Simulation summary

Crystal	System	Functional	Remark	ΔE_TS relative to the clean surface (gas-phase reference for both) [eV]
reaction Ru(tmm)(CO)3* → Ru(tmm)(CO)2* + CO* on Ru(0001) precovered with 3.1 tmm per nm²	1.59 nm² cell, tmm: trimethylenemethane	r2SCAN+rVV10//rev-vdW-DF2	the same calculation in rev-vdW-DF2 missed its lab check on clean surfaces' barriers; getting through the layer probably has a higher barrier; it binds differently on the clean surface; the clean surface's value is doubtful	3.67
the reaction Rh(CH3C(O)CHC(CH2)O)(acac)* → Rh(acac)* + CH3C(O)CHC(CH2)O* on Rh(111) precovered with 2.5 I per nm²	1.57 nm² cell, acac: acetylacetonate	RPBE//rev-vdW-DF2	DFT didn't follow the whole path; the clean surface's cell may differ in width; the clean surface's value is doubtful	0.57
the reaction MoCl2* → MoCl* + Cl* on Mo(110) precovered with 7.1 Cl per nm²	1.12 nm² cell	RPBE//rev-vdW-DF2	the saddle has no imaginary mode on a rigid slab; the layer rearranges into a higher form than its reference, and a lower one may exist	2.48